Computed values

1. gaseous Ge(OH)2, name: dihydroxogermanium: binary-encounter-Bethe (BEB) theory on G0W0 levels//ωB97X-D3(BJ) (remark: not checked against measurements) total electron-impact ionization cross section Q_ion(12 eV) 0.225 Å², total electron-impact ionization cross section Q_ion(15 eV) 1.04 Å², total electron-impact ionization cross section Q_ion(20 eV) 2.59 Å², total electron-impact ionization cross section Q_ion(30 eV) 4.84 Å², total electron-impact ionization cross section Q_ion(50 eV) 6.80 Å², total electron-impact ionization cross section Q_ion(70 eV) 7.32 Å²
2. gaseous SnF2Cl, name: chlorodifluorotin: binary-encounter-Bethe (BEB) theory on G0W0 levels//ωB97X-D3(BJ) (remark: not checked against measurements) total electron-impact ionization cross section Q_ion(12 eV) 0.0657 Å², total electron-impact ionization cross section Q_ion(15 eV) 0.664 Å², total electron-impact ionization cross section Q_ion(20 eV) 2.59 Å², total electron-impact ionization cross section Q_ion(30 eV) 5.44 Å², total electron-impact ionization cross section Q_ion(50 eV) 8.00 Å², total electron-impact ionization cross section Q_ion(70 eV) 8.74 Å²
3. gaseous SiCl2, name: silicon dichloride: binary-encounter-Bethe (BEB) theory on G0W0 levels//ωB97X-D3(BJ) (remark: not checked against measurements) total electron-impact ionization cross section Q_ion(12 eV) 0.336 Å², total electron-impact ionization cross section Q_ion(15 eV) 1.73 Å², total electron-impact ionization cross section Q_ion(20 eV) 4.36 Å², total electron-impact ionization cross section Q_ion(30 eV) 7.67 Å², total electron-impact ionization cross section Q_ion(50 eV) 9.98 Å², total electron-impact ionization cross section Q_ion(70 eV) 10.2 Å²
4. gaseous Ga(CH2SiMe3)Cl2, name: dichloro(trimethylsilylmethyl)gallium: binary-encounter-Bethe (BEB) theory on G0W0 levels//ωB97X-D3(BJ) (remark: not checked against measurements) total electron-impact ionization cross section Q_ion(12 eV) 0.467 Å², total electron-impact ionization cross section Q_ion(15 eV) 3.29 Å², total electron-impact ionization cross section Q_ion(20 eV) 9.50 Å², total electron-impact ionization cross section Q_ion(30 eV) 17.7 Å², total electron-impact ionization cross section Q_ion(50 eV) 24.0 Å², total electron-impact ionization cross section Q_ion(70 eV) 25.1 Å²
5. gaseous GaBr3(thf), name: tribromo(tetrahydrofuran)gallium: binary-encounter-Bethe (BEB) theory on G0W0 levels//ωB97X-D3(BJ) (remark: not checked against measurements) total electron-impact ionization cross section Q_ion(12 eV) 1.47 Å², total electron-impact ionization cross section Q_ion(15 eV) 5.21 Å², total electron-impact ionization cross section Q_ion(20 eV) 11.5 Å², total electron-impact ionization cross section Q_ion(30 eV) 19.9 Å², total electron-impact ionization cross section Q_ion(50 eV) 26.3 Å², total electron-impact ionization cross section Q_ion(70 eV) 27.4 Å²
6. gaseous SiMe2(OH)2, name: dihydroxydimethylsilane: binary-encounter-Bethe (BEB) theory on G0W0 levels//ωB97X-D3(BJ) (remark: not checked against measurements) total electron-impact ionization cross section Q_ion(12 eV) 0.111 Å², total electron-impact ionization cross section Q_ion(15 eV) 1.13 Å², total electron-impact ionization cross section Q_ion(20 eV) 4.03 Å², total electron-impact ionization cross section Q_ion(30 eV) 8.38 Å², total electron-impact ionization cross section Q_ion(50 eV) 12.1 Å², total electron-impact ionization cross section Q_ion(70 eV) 13.1 Å²
7. gaseous SiHMe(OEt)2, name: diethoxy(methyl)silane (DEMS): binary-encounter-Bethe (BEB) theory on G0W0 levels//ωB97X-D3(BJ) (remark: not checked against measurements) total electron-impact ionization cross section Q_ion(12 eV) 0.316 Å², total electron-impact ionization cross section Q_ion(15 eV) 2.07 Å², total electron-impact ionization cross section Q_ion(20 eV) 6.79 Å², total electron-impact ionization cross section Q_ion(30 eV) 14.0 Å², total electron-impact ionization cross section Q_ion(50 eV) 20.0 Å², total electron-impact ionization cross section Q_ion(70 eV) 21.5 Å²
8. gaseous AlH3(PH3), name: trihydrido(phosphine)aluminium: binary-encounter-Bethe (BEB) theory on G0W0 levels//ωB97X-D3(BJ) (remark: not checked against measurements) total electron-impact ionization cross section Q_ion(12 eV) 0.609 Å², total electron-impact ionization cross section Q_ion(15 eV) 2.08 Å², total electron-impact ionization cross section Q_ion(20 eV) 4.77 Å², total electron-impact ionization cross section Q_ion(30 eV) 7.91 Å², total electron-impact ionization cross section Q_ion(50 eV) 9.65 Å², total electron-impact ionization cross section Q_ion(70 eV) 9.55 Å²
9. gaseous TiCl2Br2, name: dibromodichlorotitanium: binary-encounter-Bethe (BEB) theory on G0W0 levels//ωB97X-D3(BJ) (remark: not checked against measurements) total electron-impact ionization cross section Q_ion(12 eV) 0.309 Å², total electron-impact ionization cross section Q_ion(15 eV) 3.03 Å², total electron-impact ionization cross section Q_ion(20 eV) 7.75 Å², total electron-impact ionization cross section Q_ion(30 eV) 13.5 Å², total electron-impact ionization cross section Q_ion(50 eV) 17.6 Å², total electron-impact ionization cross section Q_ion(70 eV) 18.2 Å²
10. gaseous NClBr2, name: dibromochloroamine: binary-encounter-Bethe (BEB) theory on G0W0 levels//ωB97X-D3(BJ) (remark: not checked against measurements) total electron-impact ionization cross section Q_ion(12 eV) 0.553 Å², total electron-impact ionization cross section Q_ion(15 eV) 2.51 Å², total electron-impact ionization cross section Q_ion(20 eV) 5.80 Å², total electron-impact ionization cross section Q_ion(30 eV) 10.0 Å², total electron-impact ionization cross section Q_ion(50 eV) 13.2 Å², total electron-impact ionization cross section Q_ion(70 eV) 13.6 Å²
11. gaseous Ge(O)H2, name: dihydridooxogermanium: binary-encounter-Bethe (BEB) theory on G0W0 levels//ωB97X-D3(BJ) (remark: not checked against measurements) total electron-impact ionization cross section Q_ion(12 eV) 0.220 Å², total electron-impact ionization cross section Q_ion(15 eV) 0.959 Å², total electron-impact ionization cross section Q_ion(20 eV) 2.33 Å², total electron-impact ionization cross section Q_ion(30 eV) 4.24 Å², total electron-impact ionization cross section Q_ion(50 eV) 5.73 Å², total electron-impact ionization cross section Q_ion(70 eV) 6.02 Å²
12. gaseous Sn(CH2SiMe3)Cl3, name: trichloro(trimethylsilylmethyl)tin: binary-encounter-Bethe (BEB) theory on G0W0 levels//ωB97X-D3(BJ) (remark: not checked against measurements) total electron-impact ionization cross section Q_ion(12 eV) 0.372 Å², total electron-impact ionization cross section Q_ion(15 eV) 3.78 Å², total electron-impact ionization cross section Q_ion(20 eV) 11.1 Å², total electron-impact ionization cross section Q_ion(30 eV) 21.0 Å², total electron-impact ionization cross section Q_ion(50 eV) 28.3 Å², total electron-impact ionization cross section Q_ion(70 eV) 29.3 Å²
13. gaseous NiCl2(NH3), name: amminedichloronickel: binary-encounter-Bethe (BEB) theory on G0W0 levels//ωB97X-D3(BJ) (remark: not checked against measurements) total electron-impact ionization cross section Q_ion(12 eV) 0.447 Å², total electron-impact ionization cross section Q_ion(15 eV) 2.16 Å², total electron-impact ionization cross section Q_ion(20 eV) 4.86 Å², total electron-impact ionization cross section Q_ion(30 eV) 8.76 Å², total electron-impact ionization cross section Q_ion(50 eV) 12.2 Å², total electron-impact ionization cross section Q_ion(70 eV) 13.0 Å²
14. gaseous SrF2, name: strontium difluoride: binary-encounter-Bethe (BEB) theory on G0W0 levels//ωB97X-D3(BJ) (remark: not checked against measurements) total electron-impact ionization cross section Q_ion(12 eV) 0.0262 Å², total electron-impact ionization cross section Q_ion(15 eV) 0.851 Å², total electron-impact ionization cross section Q_ion(20 eV) 2.16 Å², total electron-impact ionization cross section Q_ion(30 eV) 3.86 Å², total electron-impact ionization cross section Q_ion(50 eV) 5.43 Å², total electron-impact ionization cross section Q_ion(70 eV) 5.95 Å²
15. gaseous Ta(CH2SiMe3)Cl4, name: tetrachloro(trimethylsilylmethyl)tantalum: binary-encounter-Bethe (BEB) theory on G0W0 levels//ωB97X-D3(BJ) (remark: not checked against measurements) total electron-impact ionization cross section Q_ion(12 eV) 0.639 Å², total electron-impact ionization cross section Q_ion(15 eV) 4.66 Å², total electron-impact ionization cross section Q_ion(20 eV) 13.3 Å², total electron-impact ionization cross section Q_ion(30 eV) 24.5 Å², total electron-impact ionization cross section Q_ion(50 eV) 32.9 Å², total electron-impact ionization cross section Q_ion(70 eV) 34.2 Å²
16. gaseous Ga(OEt)3, name: triethoxogallium: binary-encounter-Bethe (BEB) theory on G0W0 levels//ωB97X-D3(BJ) (remark: not checked against measurements) total electron-impact ionization cross section Q_ion(12 eV) 0.605 Å², total electron-impact ionization cross section Q_ion(15 eV) 2.70 Å², total electron-impact ionization cross section Q_ion(20 eV) 8.05 Å², total electron-impact ionization cross section Q_ion(30 eV) 16.2 Å², total electron-impact ionization cross section Q_ion(50 eV) 23.5 Å², total electron-impact ionization cross section Q_ion(70 eV) 25.4 Å²